At the r2SCAN meta-GGA level, a (012)-oriented CaMg4Zn surface (Pmma, #51) shows an E_vac − EF of 3.57 eV.
According to r2SCAN meta-GGA, a (10-12)-oriented Ca5CuPb3 surface (P63/mcm, #193) has an E_vac − EF of 3.24 eV.
At the r2SCAN meta-GGA level, the (100) surface of BiPdTe (P213) shows an E_vac − EF of 4.50 eV.
At the r2SCAN meta-GGA level, the (20-21) facet of Ta2C (tantalum hemicarbide) (P-31m, #162) shows an E_vac − EF of 3.53 eV.
At the r2SCAN meta-GGA level, a (112)-oriented Fe4GaAl3 surface (Pmmm, #47) shows an E_vac − EF of 4.72 eV.
According to r²SCAN+rVV10, the (001) surface of Ba5YO6 (C2/m) has an E_vac − EF of 2.72 eV.
According to r2SCAN meta-GGA, a (100)-oriented Mo2BeB surface (Amm2, #38) has an E_vac − EF of 3.62 eV.
According to r2SCAN meta-GGA, the (100) surface of YFe5B2 (Immm) has an E_vac − EF of 3.75 eV.